According to r2SCAN, Li$_2$LaAlO$_4$ (I-42m, No. 121) has a volume of 11 Å³/atom.